{"formula": "tantalum monocarbide (TaC)", "sg": "No. 225", "case": "interstitial Mn (Mn_{i})", "xc": "PBEsol on r²SCAN geometries", "remark": "not checked against measurements", "solution energy of Mn relative to bulk Mn [eV]": 5.93}
{"formula": "Al diffusion along the coincidence interface of Cu(111) with Ta-terminated WC-type TaN(0001)", "case": "matched at 4:3 surface cells, rotated by 30°, TaN strained by -0.6% and -0.6%", "xc": "r2SCAN", "remark": "this method missed its lab check; an idealized interface", "Em(Al_Cu–V_Cu) along [-101] [eV]": 0.60, "Em(Al_Cu–V_Cu) along [1-21] [eV]": 0.60}
{"formula": "zincblende GeSi", "sg": "No. 216", "case": "Be at the Ge position (BeGe)", "xc": "DD-RSH-CAM", "remark": "may be too deep", "(1−/2−) double acceptor level above the valence band [eV]": 0.45, "(1−/2−) double acceptor level below the conduction band [eV]": 0.56}
{"formula": "amorphous SiO2 surface model (OH coverage = 4.1 nm⁻²)", "case": "band of the bend of OH bonded to Si (mixed with the torsion of OH bonded to Si; the 3rd highest in wavenumber of 3 such; one mode per cell) at the reacting site after the step O-H* + SiMe2(NMe2)2 → O-SiMe(NMe2)2* + CH4, 1.5 nm² supercell", "xc": "r²SCAN+rVV10", "remark": "not checked against measurements; one small patch, and a learned potential made the glass; the product may have lower forms", "out-of-plane IR intensity per cell [km/mol]": 4.6}
{"formula": "one added water molecule (whole or as two hydroxyls) in amorphous In-Zn oxide (In:Zn = 1:3)", "case": "at a site beside a void where it rests at charge 0 as two hydroxyls, with O bonded to Zn at 2.01 Å, Zn at 2.04 Å, Zn at 2.06 Å, and O bonded to Zn at 2.04 Å, Zn at 2.08 Å, Zn at 2.09 Å, Fermi level at the conduction band minimum, against water vapour", "xc": "HSE06", "remark": "a learned potential made the glass; not checked against measurements, and a related check on crystals missed; without dispersion; one site in one model", "formation energy at charge 0 [eV]": -1.33}
{"formula": "amorphous In-Zn oxide (In:Zn = 1:2)", "case": "Zn atom (bonded to 5 O; 3.61 Å from the defect) at an O vacancy holding two H (charge +2; as one H on metal and a hydroxyl; the missing O was bonded to 2 In and 2 Zn; nearest metals Zn at 1.9 Å, In at 2.0 Å, In at 2.3 Å, Zn at 3.0 Å and Zn at 3.5 Å)", "xc": "r2SCAN", "remark": "such values missed their lab check; a learned potential made the glass", "⁶⁷Zn NMR quadrupolar coupling parameter C_Q [MHz]": -17.8, "asymmetry ηQ of the quadrupole coupling tensor": 0.28}
{"formula": "clean (0001) surface of ruthenium", "case": "surface Ru atom (bonded to 9 Ru, and to Cl and Hf of the adsorbate; level with the adsorbate-free surface's top heavy atom) beside reacted HfCp2Cl2 (split into C10H10ClHf (on Ru) and Cl (on Ru)), 0.99 nm⁻² coverage", "xc": "PBEsol ΔSCF on r²SCAN+rVV10 geometries", "remark": "its lab check passed, but had no case like this; other products may be lower", "binding energy Eb of the ruthenium 3d5/2 level with respect to the Fermi energy after calibration to one experimental line [eV]": 279.79, "ΔEB(Ru 3d5/2) relative to the substrate line [eV]": -0.21}
{"formula": "polar Pca2₁ HfO2 containing Mg on 3.12% of cation sites together with compensating O-site vacancies on 1.56% of O sites", "case": "(001) film with εxx = εyy = -3% in the film plane, one Hf31MgO63 SQS supercell, homogeneous reversal, former spacer layers carrying the polarization afterwards and former polar layers acting as spacers", "xc": "r²SCAN+rVV10", "transition-state volume per cation [Å³]": 31.72, "calculated energy gap (at the transition state) [eV]": 4.5}
{"formula": "c-indium sesquioxide", "case": "Se at the O position (SeO)", "xc": "r²SCAN with HSE06 band edges", "remark": "an unsure finite-size correction; the carriers may be the host's own; a charge may not be stable; the host's gap may be too narrow", "(6+/4+) transition level above the valence band [eV]": 0.44, "(6+/4+) transition level below the conduction band [eV]": 2.16}
{"formula": "4H-carborundum", "sg": "No. 186", "case": "O–As complex (OC–AsSi), most stable geometry for each charge state", "xc": "r2SCAN", "remark": "the pair may not be bound; not checked against measurements", "relaxation volume ΔV_rel of the +3 charge state, Fermi energy at the valence band edge [Å³]": 2.4, "relaxation volume ΔV_rel of the +3 charge state, Fermi energy at the conduction band edge [Å³]": 3.5, "∂E^f/∂ε_biax, (001) plane, tensile ε > 0, q = +3, EF = VBM [meV/%]": -117, "strain coefficient of the formation energy for uniaxial stress along [100], tension positive, charge state q = +3, EF = VBM [meV/%]": -47}
{"formula": "regular Ga–O bond near the interface between amorphous InGaZn4O7 and amorphous Al2O3 on top of it", "case": "0.3 Å into the amorphous InGaZn4O7 from interface 1, total charge 0, reaction: Ga-O + H2 → Ga-H + H-O", "xc": "RPBE + transition-state theory with a kT/h prefactor", "remark": "one path at one site in one model; an end point may not be fully relaxed; the products have a lower arrangement; not checked against measurements", "log10 of the reverse-reaction rate per second with zero-point vibrational energy correction, 125 °C": 10.3, "log10 of the reverse-reaction rate per second with zero-point vibrational energy correction, 400 °C": 11.6}
{"formula": "amorphous Al2O3 film surface with an areal OH density of 7.2/nm²", "case": "reaction InCp → In* + C5H5* (InCp = (cyclopentadienyl)indium), 1.11 nm² surface unit cell", "xc": "optB88-vdW//r²SCAN+rVV10", "remark": "not checked against measurements; one patch of a glass that a learned potential made; other bonds change too; the slab has a lower form", "reaction energy from the separated reactants to the adsorbed products [eV]": -0.08}